At the r2SCAN meta-GGA level, Hf1 Pd1 (No. 123) shows a total magnetic moment per atom of 0.00 μB/atom.
At the DFT (PBE) level, Ge1 Li8 Mg1 (No. 160) shows a total magnetic moment per atom of 0.00 μB/atom.
At the r2SCAN meta-GGA level, Cu1 Hf4 Ni1 (No. 97) shows a total magnetic moment per atom of 0.00 μB/atom.
According to r2SCAN meta-GGA, Ag1 F3 Li1 (No. 14) has a total magnetic moment per atom of 0.00 μB/atom.
At the r2SCAN meta-GGA level, Hf1 Li8 O6 (No. 148) shows a total magnetic moment per atom of 0.00 μB/atom.
According to r2SCAN meta-GGA, Fe3 Na1 O6 Rb2 (No. 24) has a total magnetic moment per atom of 0.00 μB/atom.
At the r²SCAN+D4 level, Au1 F1 Hg2 S2 (No. 5) shows a total magnetic moment per atom of 0.00 μB/atom.
At the DFT (PBEsol) level, H6 Th1 Ti2 (No. 166) shows a total magnetic moment per atom of 0.00 μB/atom.
At the r2SCAN meta-GGA level, Eu1 S3 Zr1 (No. 62) shows a total magnetic moment per atom of 0.00 μB/atom.
According to DFT-LDA, Lu3InO6 (R-3) has a total magnetic moment per atom of 0.00 μB/atom.
At the r²SCAN+rVV10 level, Na1 Se3 Tl1 (No. 36) shows a total magnetic moment per atom of 0.00 μB/atom.
According to HSE06 hybrid DFT, Cd1 Li2 S4 Sn1 (No. 31) has a total magnetic moment per atom of 0.00 μB/atom.
At the rev-vdW-DF2 level, Br1 H1 Y1 (No. 166) shows a total magnetic moment per atom of 0.00 μB/atom.
At the r²SCAN+U level, Co4 In1 O8 (No. 216) (remark: the magnetic order is undecided) shows a total magnetic moment per atom of 0.08 μB/atom.
At the r2SCAN meta-GGA level, Ba2 Cr1 O6 Os1 (No. 166) shows a total magnetic moment per atom of 0.00 μB/atom.
According to HSEsol, Al2 Cu1 N4 P1 (No. 121) has a total magnetic moment per atom of 0.00 μB/atom.